DFT results

DFT-PBEsol run on Mo [Im-3m], randomly placed F atoms on Mo sites, 6.0 per 100 lattice sites (remark: many defects may have changed form on relaxing) finished: typical nearest-neighbor distance d(F–F) = 2.58 Å, typical nearest-neighbor distance from F to Mo = 2.16 Å, typical nearest-neighbor distance d(Mo–Mo) = 2.65 Å